We ran r²SCAN on delafossite silver aluminium oxide (R-3m, no. 166) (+1.5% shear strain between [0001] and [11-20]) and found that its lowest optical phonon at the zone centre (negative if imaginary) is 95.48 cm⁻¹, its mean electronic relative permittivity is 5.311 and its long-wavelength refractive index (mean over directions) is 2.305.